Calculated properties

1. cubic nickel disilicide (Fm-3m, #225), V_Ni–V_Si complex: DFT (r2SCAN) (remark: not checked against measurements) migration activation volume -2.2 Å3